{"formula": "orthorhombic GaInLi", "sg": "No. 63", "xc": "r2SCAN meta-GGA", "heat of formation [eV per atom]": -0.20}
{"formula": "hexagonal AuGeTh", "sg": "No. 187", "xc": "r2SCAN meta-GGA", "heat of formation [eV per atom]": -0.81}
{"formula": "tetragonal Ag₂S₄W", "sg": "No. 121", "xc": "rev-vdW-DF2", "heat of formation [eV per atom]": -0.30}
{"formula": "cubic Nb₄Os₃Re", "sg": "No. 229", "xc": "PBE0", "heat of formation [eV per atom]": -0.31}